First-principles data

Compound; Space group; Case; Method; Result
BaZnOSe; P63mc; -; r2SCAN; "E_above_hull 38 meV atom⁻¹; cohesive energy E_c 4.19 eV atom⁻¹; crystal density 5.37 g/cm3"
Ta2Ru3Ga; P4/mmm; Mössbauer hyperfine parameters of 99Ru; r2SCAN; ⟨δ⟩ relative to Ru metal -0.22 mm/s
CH4N4O2; Fdd2; -; r²SCAN+rVV10; electron effective mass 7.80 m0
SrH4P2O6; P-1; -; r²SCAN+rVV10; bulk modulus B 34 GPa
Ca2GeAs2; P21/c; -; r2SCAN; "ratio of bulk to shear moduli (K/G) 1.62; longitudinal sound velocity 4.56 km s⁻¹; transverse elastic wave velocity v_t 2.65 km s⁻¹; mean sound velocity v_m 2.94 km s⁻¹; T_Debye 302 K; glass limit of κ_lat 0.65 W/mK"
Ni5ZnAl2; I4/mmm; -; r2SCAN; formation energy from the elements -0.40 eV atom⁻¹
ordered Mg1.5Zn2.5Ag; P-1; -; r2SCAN; "Ag 4d PDOS at E_F (states/eV/Ag atom) 0.025; Zn 3d PDOS at E_F (states/eV/Zn atom) 0.004"
La2IrZn3Ge4; P-4m2; -; r2SCAN; DOS at E_F 0.45 per eV per atom
YPdSi; Pmmn; -; r2SCAN; "mean atoms-in-molecules (AIM) charge on Y 1.73 e; mean atoms-in-molecules (AIM) charge on Pd -1.17 e; mean atoms-in-molecules (AIM) charge on Si -0.56 e"
BaCaGeO4; P21/m; -; r2SCAN; "E_above_hull 64 meV atom⁻¹; cohesive energy E_c 5.47 eV atom⁻¹; crystal density 4.63 g/cm3"
K3Mn2GeCl9; P-3m1; -; r²SCAN+U+rVV10 shifted to the HSE06 gap; "ordinary-ray index of refraction at a wavelength of 589 nm 1.91; c-axis refractive index at 589 nm 1.90"
C4H10Hg2O6P2; P21/c; -; r²SCAN+rVV10; "mean Hg Bader volume 24.0 Å^3; mean H Bader volume 5.5 Å^3; mean C Bader volume 9.2 Å^3; mean P Bader volume 3.5 Å^3; mean O Bader volume 16.5 Å^3"
Ba3In2Se6; C2/c; -; r²SCAN+rVV10; "mean atoms-in-molecules (AIM) charge on Ba 1.49 e; mean atoms-in-molecules (AIM) charge on In 1.09 e; mean atoms-in-molecules (AIM) charge on Se -1.11 e"
RbK2VO4; I-42m; -; r²SCAN + SOC; electronic band gap at the r2SCAN+SOC level 4.27 eV
fcc Pu; -; -; r2SCAN; magnetic moment per atom 0.00 μB/atom
Ba3Ga10GeO20; C2/m; -; r²SCAN shifted to the HSE06 gap; "index of refraction at 15° to the a-axis for a wavelength of 589 nm 1.81; n (E ∥ b, λ = 589 nm) 1.82; index of refraction at 589 nm for light polarized 33° from the c-axis 1.83"
Zn4Ta2O9; P-3c1; -; r2SCAN; bulk modulus under hydrostatic loading 177 GPa
ScTa5C4; C2/m; -; r2SCAN; "intraband plasma frequency 3.16 eV; v_F,rms 4.03 ×10⁵ m/s; ρλ 21.3 ×10⁻¹⁶ Ω m²; min. plasma freq. 2.59 eV; maximum plasma energy ħω_p 3.53 eV; resistivity × MFP along the best axis 17.1 ×10⁻¹⁶ Ω m²"
LiV4S8; C2/m; -; r2SCAN; formation energy from the elements -1.15 eV atom⁻¹
RbCuMnSe2; I-4m2; -; r2SCAN; magnetic moment per atom 0.00 μB/atom
SrCaCu2O4; I4/mmm; -; r2SCAN; magnetic moment per atom 0.00 μB/atom
K3YPu2Se6; C2/m; -; r²SCAN+rVV10; "K 3p PDOS per atom integrated over occupied states 6.0; occupied K 3p band center relative to the valence band maximum -13.96 eV; Y 4d PDOS per atom integrated over occupied states 1.7; Pu 6d PDOS per atom integrated over occupied states 2.0; Pu 5f PDOS per atom integrated over occupied states 5.3; occupied Pu 5f band center relative to the valence band maximum -0.60 eV"
Mn3Pt; P63/mmc; -; r2SCAN; "ε_1 at 633 nm 4.2; imaginary relative permittivity (2nk) at 633 nm 23"
YGa2Al; Cmcm; -; r2SCAN; "ε_1 at 633 nm -2.0; imaginary relative permittivity (2nk) at 633 nm 32"
Al2V2O7; C2/c; -; r²SCAN+U; "DOS effective mass m_d* of the conduction band 11 m0; effective density of states in the conduction band at 300 K 8.6e+20 cm⁻³; separation between the lowest conduction band and the next one of the same spin 0.00 eV; separation between the spin-up and spin-down conduction band minima 0.95 eV; effective mass (holes) 4.2 m0; hole DOS effective mass 2.6 m0"
BaPtBr5; C2/c; -; r²SCAN+rVV10; "ε_1 at 633 nm 4.2; imaginary relative permittivity (2nk) at 633 nm 0.95"
Ho3Os4Si13; Pm-3n; -; r2SCAN; "minimum Os–Si interatomic distance 2.41 Å; minimum Si–Si interatomic distance 2.42 Å; minimum Ho–Os interatomic distance 3.10 Å"
CaNiIrSi2; I-4m2; -; r2SCAN; formation energy from the elements -0.82 eV atom⁻¹
CaAl12; I4/mmm; -; r2SCAN; "mean atoms-in-molecules (AIM) charge on Ca 1.35 e; mean atoms-in-molecules (AIM) charge on Al -0.11 e"
NaTl3Mn2Br9; P-3m1; -; r²SCAN+U+rVV10; magnetic moment per atom 0.60 μB/atom
BaMgZn; P-62m; -; r2SCAN; "minimum Mg–Zn interatomic distance 2.95 Å; minimum Ba–Zn interatomic distance 3.40 Å"
La2BiNiO6; P21/c; -; r²SCAN+U; "magnitude of the spin contribution to the nickel magnetic moment in the presence of SOC 1.61 μ_B; total spin moment M_spin with spin–orbit coupling (SOC) 1.02 μB per formula unit"